DFT results

| Compound | Space group | expt. | Functional | Result |
|---|---|---|---|---|
| BaMgAg2Au | No. 44 | - | DFT (r2SCAN) | optical absorption per unit volume of a small spherical particle in water between 400 and 700 nm 36 μm²/μm³; optical absorption per unit volume of a small spherical particle in water between 700 and 1350 nm 4.2 μm²/μm³ |
| FrYMnTe3 | No. 63 | - | r2SCAN+rVV10 | volume per atom 37.0 A^3/atom |
| Ba2Mg4AgSn3 | No. 115 | - | DFT (r2SCAN) | Im ε_inter at ħω = 0.5 eV 19; Im ε_inter at ħω = 0.75 eV 12; Im ε_inter at ħω = 1 eV 20; Im ε_inter at ħω = 1.25 eV 20; Im ε_inter at ħω = 1.5 eV 19; Im ε_inter at ħω = 2 eV 14 |
| BaNi3Ga2 | No. 12 | - | DFT (r2SCAN) | 5p orbital population per Ba atom (occupied states) 5.9; band center ε_5p − EF of occupied Ba states -13.72 eV; 3d orbital population per Ni atom (occupied states) 8.9; band center ε_3d − EF of occupied Ni states -1.74 eV; 4s orbital population per Ga atom (occupied states) 1.4; band center ε_4s − EF of occupied Ga states -6.61 eV |
| Sr5Bi3 | P63/mcm | - | r2SCAN+rVV10 | total magnetic moment per atom 0.12 μB per atom |
| Sr2Ti2O5 | No. 55 | - | r2SCAN+U | orbital-resolved DOS at EF for Sr 4d (eV⁻¹ per Sr atom) 0.003; orbital-resolved DOS at EF for Ti 3d (eV⁻¹ per Ti atom) 0.036; orbital-resolved DOS at EF for O 2p (eV⁻¹ per O atom) 0.003 |
| YTiSn | No. 129 | - | DFT (r2SCAN) | unscreened Drude ħω_p 2.60 eV; smallest eigenvalue of the unscreened plasma frequency tensor 1.66 eV; energy of the lowest plasmon mode 14.42 eV; solar absorptivity of the opaque material 52 %; luminous transmittance T_lum for a 10 nm thin film 25 %; width of the hyperbolic region 0.00 eV |
| Ag6Mo2O7ClF3 | No. 156 | - | DFT (r2SCAN) | stiffness coefficient c11 83.5 GPa; stiffness coefficient c12 60.8 GPa; stiffness coefficient c13 61.3 GPa; stiffness coefficient c33 99.0 GPa; stiffness coefficient c44 5.4 GPa; stiffness coefficient c14 -2.5 GPa |
| ordered LiMg0.25Cd0.75 | No. 115 | - | DFT (r2SCAN) | mean Bader atomic volume of lithium 4.1 Å³; mean Bader atomic volume of magnesium 13.2 Å³; mean Bader atomic volume of cadmium 40.5 Å³ |
| SrIr2GaSi | P4/nmm | - | DFT (r2SCAN) | formation enthalpy -0.83 eV per atom |
| Mg4In5Sn2 | P2/m | - | DFT (r2SCAN) | mean Bader atomic volume of magnesium 7.7 Å³; mean Bader atomic volume of indium 31.8 Å³; mean Bader atomic volume of tin 37.8 Å³ |
| CsRb2Pb2F7 | C2/m | - | hybrid DFT (HSE06) | calculated smallest direct band-gap energy Eg,dir 4.73 eV; calculated Eg (with SOC) 3.85 eV; calculated SOC-corrected minimum direct gap 3.85 eV |
| Cs2Li2GeS4 | P-1 | - | r2SCAN+rVV10 | Vzz at the Ge nucleus -4.80 ×10²¹ V/m²; EFG asymmetry (Ge) 0.53; magnitude of e²qQ/h at the Ge site 22.8 MHz; highest Ge NQR frequency 3.70 MHz |
| fluorapatite (Ca5(PO4)3F) | - | bulk modulus 94 GPa (fluorapatite, mineral, ultrasonic) | DFT (r2SCAN) | ∂Eg/∂p 60.8 meV/GPa; calculated change in band gap per unit volumetric strain -5.71 eV; calculated aV (lowest direct gap) -5.88 eV; hydrostatic bulk modulus 93.9 GPa |
| ThI2Cl2 | No. 12 | - | r2SCAN+rVV10 | volume per atom 37.8 A^3/atom |
| ScHfIr | No. 62 | - | DFT (r2SCAN) | Fermi-level DOS including spin-orbit effects 0.88 per eV per atom; cohesive energy including spin-orbit coupling 6.35 eV per atom |
| LiBiMgO4 | No. 74 | - | DFT (r2SCAN) | mean atoms-in-molecules (AIM) charge on Li 0.91 e; mean atoms-in-molecules (AIM) charge on Bi 2.53 e; mean atoms-in-molecules (AIM) charge on Mg 1.75 e; mean atoms-in-molecules (AIM) charge on O -1.30 e |
| TiTa3Ru4 | Pmmm | - | DFT (r2SCAN) | mean Bader atomic volume of titanium 9.2 Å³; mean Bader atomic volume of tantalum 13.5 Å³; mean Bader atomic volume of ruthenium 18.4 Å³ |
| NH4Gd(C2O4)2·H2O | No. 13 | - | r2SCAN+rVV10 shifted to the HSE06 gap | direct absorption onset at α = 1 μm⁻¹ 5.41 eV; calculated offset of the absorption onset above the band gap 0.52 eV; direct absorption onset at α = 10 μm⁻¹ 6.09 eV; direct optical absorption coefficient α at λ = 589 nm 0.00 per μm; ideal solar cell efficiency for a 0.5 μm thick absorber with direct absorption only 0.0 % |
| Cu2SiSe2S | Cmc21 | - | DFT (r2SCAN) | volume per atom 19.5 A^3/atom |
| CoSbTe | P213 | - | DFT (r2SCAN) | mean atoms-in-molecules (AIM) charge on Co -0.02 e; mean atoms-in-molecules (AIM) charge on Sb 0.24 e; mean atoms-in-molecules (AIM) charge on Te -0.22 e |
| Li3PmY2S6 | No. 12 | - | DFT (r2SCAN) | formation enthalpy -2.10 eV per atom |
| Pd5Bi4 | No. 12 | - | DFT (r2SCAN) | stiffness coefficient c11 135 GPa; stiffness coefficient c12 97.8 GPa; stiffness coefficient c13 99.0 GPa; stiffness coefficient c22 119 GPa; stiffness coefficient c23 100 GPa; stiffness coefficient c33 121 GPa |
| CaCu3In2 | Cmcm | - | DFT (r2SCAN) | reflectivity at 450 nm 64 %; reflectivity at 550 nm 68 %; reflectivity at 633 nm 66 %; reflectivity at 650 nm 66 % |